Computed values

LDA on r²SCAN+rVV10 geometries run on wurtzite-phase Al0.67Sc0.33N(0001) layer between two tungsten (110) contacts held at the same potential, 8 cation planes thick, ordered alloy with zigzag chains of the rarer cation, bcc W strained to fit the film, abrupt single-domain model, with 2/3 N added for each outermost cation at its top interface, at the bottom electrode (remark: the same calculation in r2SCAN+rVV10 missed its lab check; an electrode reconstructed; includes any change in the interface's bonding) finished: change in the electron barrier on polarization switching (pointing away from the electrode minus toward it) = -0.43 eV
r²SCAN with HSE06 band edges run on normal spinel magnesium aluminate, Ru_Mg, in the growth that favours it most, with chemical potentials relative to the elements of 0 eV for Ru and -4.45 eV for Mg (remark: an unsure finite-size correction; not checked against measurements) finished: formation energy with Fermi level at valence band top (charge +4) = -3.75 eV, formation energy with Fermi level at valence band top (charge +3) = -3.66 eV, formation energy with Fermi level at valence band top (charge -4) = 30.98 eV
r²SCAN-D4//ωB97X-D3(BJ) run on gas-phase ion-pair formation e⁻ + GaMe2(hmds) → GaMe(hmds)⁺ + CH3⁻ + e⁻, hmds: bis(trimethylsilyl)amido (remark: not checked against measurements) finished: thermochemical threshold energy at 0 K = 8.58 eV
HSE06-D3(BJ)//r²SCAN+rVV10 run on ZnF2(110) slab, ligand transfer F* + SiHCl(CH3)2 → Cl* + SiHF(CH3)2, which hands Cl to a top Zn atom (originally bonded to 5 F), 1.65 nm² cell (remark: not checked against measurements) finished: energy of the most strongly bound state found (relative to the separated reactants) = -1.74 eV, reaction energy (from the most strongly bound state found to the separated products) = 1.06 eV
r²SCAN+rVV10//rev-vdW-DF2 run on surface reaction CO(ads) → C(ads) + O(ads) on Ir(211) with CO preadsorbed at a coverage of 9.1 nm⁻², 1.09 nm² cell (remark: the same calculation in rev-vdW-DF2 missed its lab check on clean surfaces' barriers) finished: activation barrier from the adsorbed reactant = 2.84 eV, reverse activation barrier from the separately adsorbed products = 1.23 eV, energy of the transition state relative to the gas-phase reactant = 0.98 eV, energy of the transition state less that on the clean surface, both relative to the gas = 1.59 eV
ωB97M-V//r²SCAN+rVV10 run on GaAs(110):OH,H (one OH per top Ga, one H per top As), etch step *Ga + *AsH + HCl(g) + H2O(g) → *Ga-Cl + *AsH-H + H2O(g) (HCl splitting its H-Cl bond over Ga and AsH, with H2O as the proton's relay), 1.35 nm² cell (remark: not checked against measurements; the surface is metastable, as it has a lower form) finished: co-adsorption energy of both molecules before reaction (negative if bound) = -0.98 eV, reaction energy (from the separated reactants to the separated products) = -0.14 eV
r²SCAN run on 4H-silicon carbide, V_C–Sc_Si, in its lowest form at each charge (remark: not checked against measurements) finished: lowest principal value of the elastic dipole (positive if it expands the crystal) (charge 0) = 0.5 eV, middle principal value of the elastic dipole (positive if it expands the crystal) (charge 0) = 7.9 eV, highest principal value of the elastic dipole (positive if it expands the crystal) (charge 0) = 12.7 eV
binary-encounter-Bethe (BEB) theory on G0W0 levels//ωB97X-D3(BJ) run on gaseous Ta(OEt)5, name: pentaethoxotantalum (remark: not checked against measurements) finished: total electron-impact ionization cross section at 70 eV = 43.7 Å², total electron-impact ionization cross section at 100 eV = 43.1 Å², total electron-impact ionization cross section at 200 eV = 34.9 Å², total electron-impact ionization cross section at 500 eV = 20.8 Å², total electron-impact ionization cross section at 1000 eV = 12.7 Å²
r²SCAN run on amorphous In-Ga-O with In:Ga = 1:5, O atom (bonded to 3 Ga; 2.74 Å from the defect) at interstitial H (charge -1; as a hydroxyl; nearest metals Ga at 2.5 Å, In at 2.7 Å, Ga at 2.7 Å, Ga at 2.9 Å and Ga at 2.9 Å) (remark: such values missed their lab check; a learned potential made the glass; metals trap two of the electrons, and in HSE06 such forms are almost never as stable as charge +1) finished: quadrupole coupling C_Q of ¹⁷O = 5.61 MHz, field-gradient asymmetry η = 0.10
r²SCAN + a Boltzmann size-effect model run on orthorhombic LuAlSi (space group Cmcm, #63), (111) top surface, current in that plane and perpendicular to [1-10], single crystal with fully diffuse surfaces (remark: not checked against measurements; its bulk resistivity comes from a calculation that missed its lab check) finished: thin-film resistivity at 295 K (5 nm thick) = 28.3 μΩ cm, thin-film resistivity at 295 K (10 nm thick) = 21.6 μΩ cm, thin-film resistivity at 295 K (20 nm thick) = 17.6 μΩ cm
optB86b-vdW on r²SCAN geometries run on cubic W (tungsten) (space group Pm-3n, #223), substitutional vanadium impurity, the lowest of the inequivalent sites (remark: not checked against measurements) finished: solution energy (against bulk V) = -0.22 eV
r²SCAN+rVV10 run on Ge(111), with one H on each top Ge atom, C atom (in C6H18HfN3; bonded to 3 H and N; one of 6 alike) of the adsorbed product of the step Ge-H* + Hf(NMe2)4 → Ge-Hf(NMe2)3* + HNMe2, coverage 0.80 per nm² (remark: the product may have lower forms) finished: shortest bond length C-H = 1.09 Å, longest bond length C-H = 1.10 Å, bond length C-N = 1.44 Å, height above the adsorbate-free surface's top heavy atom = 4.3 Å